Computed values

Co2NiFe (I4/mmm) was studied in DFT (PBEsol), where its volume equals 10.6 Å³/atom.
Within PBE+U, Ca2Ni3O5 (Immm) is found to have a largest spin moment on one atom of 1.750 μB.
ordered MnSe0.5Te0.5 (C222) was studied in DFT-LDA, where its mean electron effective mass equals 1.21 m_e.
Within SevenNet-l3i5 (machine-learned potential), InGaS3 (C2/m) is found to have a formation energy of -0.48 eV/atom.
ordered In0.5Al0.5As0.5P0.5 (Pmm2) was studied in DFT (PBE), where its mean electron effective mass equals 0.09 m_e.
Within revTPSS, NbWTaSi6 (Fmm2) is found to have a density of states within about 0.2 eV of the Fermi level of 0.260 states/eV per atom.
ZrSnHf2Si4O16 (Immm) (-1.2% biaxial strain in the (001) plane) was studied in DFT (PBE), where its lattice constant a equals 6.316 Å, its lattice constant b equals 6.489 Å, its lattice constant c equals 11.99 Å, its density equals 6.320 g/cm³, its mean distance to the nearest neighbour equals 1.848 Å and its shortest distance from Hf to its first shell of neighbours equals 2.042 Å.
Within PET-OMat-S (machine-learned potential), ordered LiTa0.5Nb0.5O3 (R-3) (-2% biaxial strain in the (0001) plane) is found to have a volume of 10.7 Å³/atom.
Within WC, Ni3B (Pnma) (at 6 GPa) is found to have a calculated band gap of 0.00 eV. In experiments on Ni3B (Pnma) at ambient pressure, the band gap is 0 eV (a metal, no gap).
ordered MoSe1.5Te0.5 (P-3m1) was studied in PET-OMat-S+D3(BJ) (machine-learned potential), where its formation energy equals -0.56 eV/atom.
Within DFT (r2SCAN), K2NaCl3 (I4/mmm) (-3% biaxial strain in the (001) plane, other dimensions held) is found to have a mean electron effective mass of 0.44 m_e.
Within DFT (r2SCAN), ordered Sn0.5Si0.5O2 (Pmmm) (at 5 GPa) is found to have a volume of 9.9 Å³/atom.
Within SevenNet-l3i5 (machine-learned potential), W3FeB8 (P3m1) is found to have a bulk modulus of 325 GPa.
B1 SiC was studied in DFT (PBEsol), where its density of states within about 0.2 eV of the Fermi level equals 0.139 states/eV per atom and its energy relative to the R3m structure equals 654.5 meV/atom.
ordered W0.25Mo0.75S2 (Pmm2) (+2.4% biaxial strain in the (001) plane) was studied in DFT-LDA, where its calculated smallest direct gap equals 1.466 eV.
CrFeNiZn (P4mm) was studied in DFT (PBEsol), where its volume equals 12.2 Å³/atom.